Task: estimate the r²SCAN+U+rVV10 result for NiRe2O8·4H2O (P-1).
Answer: effective mass of holes in the b direction 4.9 m₀

Task: estimate the r²SCAN+U result for InMoOF2 (P4/mmm).
Answer: mh* (ab plane) 1.5 m₀ and hole eff. mass (c direction) 0.96 m₀

Q: What does DFT-r2SCAN give for Cs3HgCd2F9 (P-3m1)?
A: The mh* (ab plane) is 1.1 m₀ and the hole eff. mass (c direction) is 1.2 m₀.

Task: estimate the DFT-r2SCAN result for CuMgSi4O10 (P4/ncc).
Answer: mh* (ab plane) 4.2 m₀

Task: estimate the DFT-r2SCAN result for Na6CaO4 (P63mc).
Answer: mh* (ab plane) 17 m₀ and hole eff. mass (c direction) 8.3 m₀

Task: estimate the r²SCAN+rVV10 result for CaAgSeBr (R-3m).
Answer: mh* (ab plane) 1.7 m₀ and hole eff. mass (c direction) 7.4 m₀

Task: estimate the r²SCAN+rVV10 result for C12H12Cl2N2O3 (P-1).
Answer: m* of holes at 9° from the c-axis 2.6 m₀ and hole effective mass at 20° from the normal to the ac plane 14 m₀

Q: What does r²SCAN+rVV10 give for C17H15ClO3S (P-1)?
A: The hole mass 9° off [1−10] is 8.1 m₀ and the hole mass 19° off [110] is 18 m₀.